First-principles data

formula	space group	system	method	remark	result
Ni2CuAl	Pmmm	(110) surface, 4.1 Å film	HSE06	-	density of states within about 0.2 eV of the Fermi level 0.289 states/eV per atom
Pd₂AuBi	-	slab model of the (110) surface, roughly 9 Å in thickness, outermost Au sites occupied by Ag	HSE12s	-	work function 4.50 eV
Ta2Ru5As	Pbam	(100) surface, 13.5 Å film	r2SCAN+D3(BJ)-ATM	-	work function 4.22 eV
trigonal MnFeCoNi	No. 156	(112̄0) surface, 4.9 Å thick film	PBEsol	-	shortest distance between two atoms 2.297 Å
orthorhombic ScNiLiAl	No. 44	-	r2SCAN+rVV10	-	density of states within about 0.4 eV of the Fermi level 0.721 states/eV per atom
rhombohedral Nb₂GaC	No. 166	neutral Nb vacancy defect (VNb), 28-atom cell, chemical potentials of the pure elements	r²SCAN	-	defect formation energy 2.68 eV
BaPt3	R-3m	(10-10) surface, 3.9 Å film	PBEsol	-	calculated band gap 0.00 eV
Pt₅Ni₄	-	slab model of the (001) surface, roughly 8 Å in thickness, a {210} face of the cubic parent, outermost nickel substituted with iridium	PBEsol	-	net moment 0.37 μB per atom
BaRh2In	R-3m	(11-20) surface, 6.9 Å film	HSE06	-	density of states within about 0.2 eV of the Fermi level 0.418 states/eV per atom
trigonal KGeO₆I	No. 149	(112̄0) surface, 7.6 Å thick film	PBEsol	-	calculated smallest direct gap 0.872 eV
TiGa₂	-	slab model of the (001) surface, roughly 12 Å in thickness, outermost Ga sites occupied by In	r²SCAN	-	work function 3.95 eV
tetragonal TiRh₄Al₅	No. 123	neutral Ti vacancy defect (VTi), 40-atom supercell	r²SCAN	-	mean outward shift of the defect site's first shell of neighbours -0.031 Å; largest shift of a host atom 0.048 Å
orthorhombic Ti₂TaRu₃	No. 65	(010) surface, 13.0 Å thick film	r²SCAN	-	work function 4.58 eV
Mg₃YCu₃	-	slab model of the (0001) surface, ≈9-Å-thick layer with the outermost Mg substituted by Zn, indices in the ordered crystal's lattice basis	HSE06	-	density of states within about 0.2 eV of the Fermi level 0.332 states/eV per atom
rhombohedral Pd₃Te₈	No. 148	Sn on the Pd site (SnPd), substituted fraction x = 1/9	PET-MAD-S 1.6 (machine-learned potential)	-	substitution energy 0.82 eV
orthorhombic Ca₅Au₂Sn	No. 69	-	AM05	-	density of states within about 0.4 eV of the Fermi level 0.671 states/eV per atom
monoclinic Cu₂HfSe₃	No. 11	2D form, 1 monolayer	r2SCAN+D3(BJ)	-	electron affinity 4.33 eV
TiWCu	P4/nmm	-	LDA	-	density of states within about 0.4 eV of the Fermi level 0.571 states/eV per atom
Ca3YPt4	I4/mmm	neutral Y vacancy, 32-atom cell	r²SCAN	-	mean outward shift of the defect site's first shell of neighbours 0.263 Å; largest shift of a host atom 0.605 Å
Y2Se3	C2/c	-	SevenNet-0+D3(BJ) (machine-learned potential)	-	bulk modulus 45 GPa
cubic La₂AuGe	No. 225	(110) surface, 5.3 Å thick film	r²SCAN	doubtful	density of states within about 0.2 eV of the Fermi level 1.073 states/eV per atom
monoclinic SrFeN₂	No. 14	(110) surface, 8.8 Å thick film	N12	doubtful: it includes the strain energy of another functional's geometry	surface energy 0.85 J/m²
SrY2Te4	Cmcm	-	PET-OMat-S (machine-learned potential)	without LO-TO splitting	top optical phonon 178 cm⁻¹
ZrTi4N2	R-3m	-	BLYP	-	density of states within about 0.4 eV of the Fermi level 0.942 states/eV per atom
trigonal Pb₂CdSTe₂	No. 164	(101̄0) surface, 11.3 Å thick film	HISS+SOC	-	electron affinity 4.31 eV
monoclinic Y₂Ni₂AlGa₃	No. 8	-	MACE-MPA-0 (machine-learned potential)	-	volume 17.5 Å³ per atom
monoclinic CaHf₂Ni₉	No. 12	-	PBEsol	-	density of states within about 0.4 eV of the Fermi level 1.068 states/eV per atom; spin polarisation near the Fermi level -5.35 %; largest spin moment on one atom 0.082 μB
tetragonal SnSiGe₂	No. 115	P on the Ge site (PGe) (next to 4 Si), substituted fraction x = 1/16	r²SCAN	-	lattice constant a 4.131 Å; lattice constant c 11.53 Å; mean distance from the doped site to its 4 nearest neighbours 2.377 Å; change in volume per atom -0.823 %
tetragonal Mg₄LaIr₂	No. 136	-	r²SCAN	-	volume 20.3 Å³ per atom
monoclinic Pb₂HgS₃	No. 12	-	PBEsol	doubtful	hole mass (harmonic mean over directions) 0.395 m_e
tetragonal Ti₂Co₂Cu	No. 127	(100) surface, 13.3 Å thick film	HSE06	-	density of states within about 0.2 eV of the Fermi level 0.455 states/eV per atom
wurtz-stannite Cu₂ZnSiS₄	-	Hg on the Cu site (HgCu), substituted fraction x = 1/8	r²SCAN	doubtful: the result may have an error that comes from the set-up or the analysis	mean distance from the doped site to its 4 nearest neighbours 2.666 Å